Calculated properties

NbSeTe (P3m1), +2.25% biaxial strain in the (0001) plane
functional: PBE+D3(BJ)
remark: doubtful
density of electronic states g(E) within roughly 0.4 eV on either side of the Fermi level: 0.757 states/eV per atom

Nb2Mo2S5Se3, sheet, +2% biaxial strain in its plane
functional: LDA
calculated band gap: 0.00 eV